{"compound": "Nb2MoGe2Si4", "space_group": "Cm, no. 8", "method": "DFT-PBEsol", "N(E) within ~0.2 eV of E_F [states/eV per atom]": 0.304}
{"compound": "D022 tantalum trialuminide", "system": "under uniaxial strain of +1% in the [110] direction", "method": "DFT-r2SCAN", "N(E) within ~0.2 eV of E_F [states/eV per atom]": 0.135, "strain energy [meV per atom]": 1.521, "uniaxial stress (+ tensile, − compressive) [GPa]": 3.061}
{"compound": "Mo2GaC MAX phase", "space_group": "P63/mmc", "method": "DFT-PBE", "N(E) within ~0.2 eV of E_F [states/eV per atom]": 0.557}
{"compound": "TiTaGe2", "space_group": "Cmmm, no. 65", "system": "pressurized to 5 GPa", "method": "DFT-PBEsol", "N(E) within ~0.2 eV of E_F [states/eV per atom]": 0.545}
{"compound": "LuYIn4Ga2", "space_group": "Pmm2, no. 25", "system": "biaxial ε_∥ = +1%, (001) plane", "method": "DFT-PBE", "N(E) within ~0.2 eV of E_F [states/eV per atom]": 0.407}
{"compound": "WMo", "space_group": "Cmmm, no. 65", "system": "biaxial ε_∥ = -3%, (001) plane", "method": "DFT-PBE", "N(E) within ~0.2 eV of E_F [states/eV per atom]": 0.545, "mean Fermi velocity ⟨v_F⟩ [10⁵ m/s]": 7.820, "strain energy [meV per atom]": 47.91, "mean biaxial stress (tension positive) [GPa]": -17.34}
{"compound": "Fe4PtNi3", "space_group": "C2/m, no. 12", "system": "(001) in-plane biaxial strain of +2%, no out-of-plane cell relaxation", "method": "DFT-PBEsol", "N(E) within ~0.2 eV of E_F [states/eV per atom]": 0.635, "DOS spin polarization near E_F [%]": -47.81, "largest atomic spin magnetic moment [μ_B]": 2.677, "strain energy [meV per atom]": 14.42, "mean biaxial stress (tension positive) [GPa]": 9.681}
{"compound": "Fe4Pt3Pd", "space_group": "Cmmm", "system": "+1% biaxial strain in the (010) plane", "method": "DFT-r2SCAN", "N(E) within ~0.2 eV of E_F [states/eV per atom]": 0.639, "DOS spin polarization near E_F [%]": -53.34, "largest atomic spin magnetic moment [μ_B]": 3.262}
{"compound": "Pt4Co2Ge3", "space_group": "Amm2, no. 38", "system": "biaxial ε_∥ = +1%, (001) plane", "method": "LAK", "N(E) within ~0.2 eV of E_F [states/eV per atom]": 0.329, "DOS spin polarization near E_F [%]": -35.31, "largest atomic spin magnetic moment [μ_B]": 1.600}
{"compound": "InGaSb2", "space_group": "C222, no. 21", "method": "DFT-PBEsol", "N(E) within ~0.2 eV of E_F [states/eV per atom]": 0.383, "mean Fermi velocity ⟨v_F⟩ [10⁵ m/s]": 10.84}
{"compound": "MnZn3", "space_group": "Pm-3m, no. 221", "measured": "MnZn3 (α): ordered moment 2.5 μB (for Mn, neutron diffraction)", "method": "DFT (LDA)", "remark": "not the ground state", "N(E) within ~0.2 eV of E_F [states/eV per atom]": 0.550, "mean Fermi velocity ⟨v_F⟩ [10⁵ m/s]": 4.375, "DOS spin polarization near E_F [%]": -0.89, "largest atomic spin magnetic moment [μ_B]": 2.341}
{"compound": "HgSnSe3", "space_group": "P3m1, no. 156", "system": "under uniaxial strain of +1.2% in the [11-20] direction", "method": "DFT (LDA)", "N(E) within ~0.2 eV of E_F [states/eV per atom]": 0.561, "strain energy [meV per atom]": 0.661, "uniaxial stress (+ tensile, − compressive) [GPa]": 0.678}